DFT results

Within r²SCAN, Ti6C3S2 (space group C2/m) (-1% biaxial strain in the (100) plane) is found to have a density of states within about 0.4 eV of the Fermi energy of 0.486 states/eV per atom, an E(ε) − E(0) of 2.499 meV atom⁻¹ and a half-trace of the in-plane stress tensor (compression negative) of -3.062 GPa.

Mn3Fe3Pd2Ni4 (space group P2/m) was studied in r²SCAN, where its density of states within about 0.4 eV of the Fermi energy equals 0.559 states/eV per atom, its spin polarization ratio near the Fermi energy equals -49.61 % and its max. atomic spin moment m_s equals 3.749 μB.